Simulation summary

According to HSE06, an O vacancy with added H and OH near the interface of SiO2 on Si(001) (model 2) (0.8 Å into the Si from interface 1) (remark: one site in one model; this method missed its lab check) has an isotropic Si-29 hyperfine coupling constant of the atom with the largest spin density, charge state +1 of -85.1 MHz.
At the ωB97M-V//ωB97X-D3(BJ) level, the gas-phase ligand exchange Co(Me-amd)2 + SiH2Cl2 → Co(Me-amd)Cl + SiH2ClN(C(CH3)(NCH3))(CH3) (Me-amd: N,N'-dimethylacetamidinate) (remark: not checked against measurements; DFT didn't confirm the whole path) shows a transition-state enthalpy at 298 K relative to the separated reactants, quartet path, step 2 of 2 of -29.1 kJ mol⁻¹.
At the LDA on r2SCAN+rVV10 geometries level, a shorted capacitor of polar (Pca21) Hf0.5Zr0.5O2 (001) between Ti-ended TiN(111) electrodes (8 cation planes thick, ordered alloy, rock-salt TiN strained to fit the film, single domain, polarization counted from cubic fluorite, with Ga in place of all the outermost cations and 1/2 O removed for each outermost cation at its top interface, polarized toward the top interface) (remark: the same calculation in HSE06 missed its lab check; an interface reacted) shows a conduction-band offset from the electrode Fermi level (P away from the interface) of 0.79 eV, an EC − EF at the interface that the polarisation points towards of 1.37 eV, a depth of the valence-band maximum below the electrode Fermi level (P away from the interface) of 3.20 eV and an EF − EV at the interface that the polarisation points towards of 2.63 eV.
At the rev-vdW-DF2 level, Al(N(CH3)2)(Me-amd) adsorbed on Al/Cu-terminated η2-CuAl(001) (axes b < c < a) (Me-amd: N,N'-dimethylacetamidinate) (remark: this method missed its lab check) shows a formation energy ΔEf with respect to solid aluminum and gaseous CH₄, NH₃ and H₂ of 3.00 eV.
According to r2SCAN, an O atom (bonded to 2 In and 2 Zn; 2.81 Å from the defect) at interstitial H (charge -1; as H on metal; nearest metals In at 1.9 Å, In at 1.9 Å, In at 2.5 Å, In at 3.1 Å and In at 3.4 Å) in amorphous oxide of In and Zn in the atomic ratio 2:1 (remark: not checked against measurements; a learned potential made the glass; the structure isn't a minimum in HSE06; usually not the lowest form at this charge; includes a lasting rearrangement of the glass; without the cell's charged background, about 0.2 eV higher per unit of positive charge; with the core hole its sign may differ) has an O 1s binding energy shift in the initial-state approximation, relative to the O mean in the pristine film of -0.04 eV and a defect-induced initial-state shift in the O 1s binding energy of the same atom of 0.10 eV.
At the transition-state theory on ωB97M-V//r2SCAN+rVV10 level, the reaction HCl(g) → Cl* + H* (dissociative adsorption) at two atoms of one trimer (bare As and bare As) on clean (111)B surface of InAs with 2×2 reconstruction (1.92 nm² cell) (remark: r2SCAN+rVV10 missed its lab check on barriers; a lower path may exist) shows a log10 of the number of barrier crossings per second per free site from the gas at 1 Torr, 400 °C of -6.1, a log10 of the number of barrier crossings per second per free site from the gas at 1 Torr, 550 °C of -4.4, a log10 of the number of barrier crossings per second per free site from the gas at 1 Torr, 700 °C of -3.1, a log10 of the rate coefficient in s⁻¹ for crossing the barrier out of the adsorbed state at 400 °C of 1.3 and a log10 of the rate coefficient in s⁻¹ for crossing the barrier out of the adsorbed state at 550 °C of 3.3.
According to r2SCAN, an In atom (bonded to 6 O; 3.28 Å from the defect) at interstitial H (charge +1; as a hydroxyl; nearest metals In at 2.5 Å, In at 2.5 Å, In at 2.7 Å, Zn at 3.0 Å and In at 3.3 Å) in amorphous phase of In-Ga-Zn-O with 2:1:2 cation stoichiometry (remark: such values missed their lab check, which had only other elements; a learned potential made the glass) has a ¹¹⁵In quadrupole coupling C_Q (eQV_zz/h) of -144 MHz and a η (EFG) of 0.15.
According to r2SCAN, an In atom (bonded to 5 O at 2.06 to 2.32 Å) in amorphous oxide of In and Ga in the atomic ratio 3:1 (defect-free, quenched sample 6) (remark: such values missed their lab check, which had only other elements; a learned potential made the glass) has a ¹¹⁵In quadrupole coupling C_Q (eQV_zz/h) of 133 MHz and a η (EFG) of 0.15.
According to r2SCAN, an O atom (bonded to 4 In; 3.76 Å from the defect) at interstitial H (charge +1; as a hydroxyl; nearest metals In at 2.7 Å, In at 2.7 Å, In at 2.9 Å, Zn at 3.1 Å and In at 3.1 Å) in amorphous phase of In-Ga-Zn-O with 10:1:1 cation stoichiometry (remark: not checked against measurements; a learned potential made the glass; without the cell's charged background, about 0.2 eV higher per unit of positive charge; with the core hole its sign may differ) has an O 1s binding energy shift in the initial-state approximation, relative to the O mean in the pristine film of 0.47 eV and a defect-induced initial-state shift in the O 1s binding energy of the same atom of -0.05 eV.
At the PBE0-D3(BJ)/SMD//B3LYP-D4 level, the rupture of the Si–N linkage of the SiF₂-NH moiety in a ring-shaped silicon nitride model cluster, SiF₂NH(SiH₂NH), by the HF₂⁻ ion in water (3 further explicit waters, etchant at 1 mol/L, associative path) (remark: this method missed its lab check) shows a Gibbs free energy of the product complex relative to the separated reactants at 25 °C of -136.0 kJ mol⁻¹.
According to HSE06 (relaxed in HSE06), an O vacancy holding one H in amorphous In-Sb oxide (In:Sb = 5:1) (Fermi level at the conduction band minimum, against ½O2 and ½H2) (remark: a learned potential made the glass; not checked against measurements) has a std. dev. of formation energy over sites, q = +1 of 0.34 eV.
At the HSE06//r2SCAN+rVV10 level, the removal of one surface atom as H2O(g) on initially bare α-quartz SiO2(0001), closed by siloxane bridges, after adsorbing 2.8 HF per nm² (1.44 nm² cell) (remark: not checked against measurements; a rebuilt layer, which a real surface needn't reach; an upper bound) shows a ΔE_removal at the most favorable site found, with any ligands drawn from the surface of 1.87 eV.
According to HSE06-D3(BJ)//r2SCAN+rVV10, the reaction CH3* + H* → CH4(g) (recombinative desorption) at two neighbouring rebonded atoms at a step's foot (Si-CH3 and Ge-H) on otherwise H-covered Si(001)-2×1 with rebonded SB steps (4.73 nm² cell) (remark: not checked against measurements; a state with two lone dangling bonds may have a lower, spin-polarized form) has a reaction energy including product desorption of 1.81 eV, a reaction energy with products still adsorbed of 1.64 eV and a product desorption energy of 0.17 eV.
According to HSE06 on r2SCAN geometries, a Ga atom (bonded to 5 O; 3.80 Å from the defect) at an O vacancy (charge +2; the missing O was bonded to 1 In and 2 Ga; nearest metals Ga at 1.8 Å, Ga at 2.3 Å, In at 2.5 Å, In at 3.1 Å and In at 3.4 Å) in amorphous oxide of In and Ga in the atomic ratio 1:1 (remark: such values missed their lab check; a learned potential made the glass) has a ⁷¹Ga quadrupolar coupling constant C_Q of 13.4 MHz.
According to DD-PBE0 on HSE06 geometries, a defect pair of titanium on the hafnium site and scandium on the hafnium site in ordered Hf₀.₅Zr₀.₅O₂ [Pc] (polar orthorhombic phase, Hf and Zr in alternate (001) planes, charge 0, spin 1/2, about C1 symmetry, nucleus: Zr with 7 O at 2.02 to 2.29 Å, 2.28 Å from the atom with the most spin) (remark: hardly checked against measurements for such a metal; a lower, rearranged state exists; the isotropic part is numerically unsure by about 3 MHz; the isotropic part lacks core polarization) has a ⁹¹Zr Fermi contact term A_iso of 7.07 MHz.
At the HSE06 level, a defect pair of a substitutional magnesium impurity and a substitutional aluminum impurity in cubic diamond (C) (charge 0, spin 1/2, about Cs symmetry, nucleus: Mg with 9 C at 1.82 to 2.09 Å and 1 Al at 2.16 Å, part of the defect, 3.59 Å from the atom with the most spin) (remark: the isotropic part lacks core polarization) shows an A_iso(²⁵Mg) of 1.51 MHz and an axial component b of the ²⁵Mg hyperfine tensor (A∥ = A_iso + 2b) of -0.71 MHz.